Q: What does r²SCAN+rVV10 give for the reaction O-H* + (O)2SiH2* → (O)3SiH* + H2 (later ligand exchange; following O-H* + SiH2Cl2 → O-SiH2Cl* + HCl and then O-H* + O-SiH2Cl* → (O)2SiH2* + HCl; the grafted Si is bonded to two O of the surface) on (0001) surface of α-Al2O3, hydroxylated with 15.3 bridging OH per nm² (1.37 nm² cell) (remark: charges from the smooth valence density)?
A: The QTAIM charge on the reacting Si atom at the transition state is 3.00 e.

Task: estimate the r²SCAN+rVV10 result for the etch step (*O)3Si(OH) + H2O(g) + H2O(g) → (*O)2Si(OH)2 + *OH + H2O(g) (H2O breaking the Si-O back bond, with a second H2O as the proton's relay) on SiO2 (amorphous, free surface OH: 1.4 nm⁻²) (at the Si that starts bonded to O at 1.62, O at 1.64, O at 1.64 and O at 1.66 Å, whose 1.66 Å bond breaks, 1.45 nm² cell) (remark: one patch of a glass that a learned potential made; one site of one small amorphous model; the surface is metastable, as it has a lower form; charges from the smooth valence density).
Answer: q_Bader(reacting Si) at the TS 3.21 e